Computed values

Crystal; Space group; System; Method; Atomic volume [A^3/atom]
MgZn4SSe4; I-4m2; -2% uniaxial strain along [001]; optB88-vdW; 23.2